NbSSe (P3m1); PBE+D3(BJ) (remark: doubtful); electronic DOS in a window of about ±0.4 eV centered on the Fermi energy: 0.709 states/eV per atom
orthorhombic Ce2CoAgIn (Pmc21, No. 26), under biaxial strain of +2% in the (100) plane; MACE-MPA-0 (machine-learned potential); total energy per atom referenced to zero strain: 4.277 meV per atom; mean in-plane normal stress in the tension-positive convention: 1.475 GPa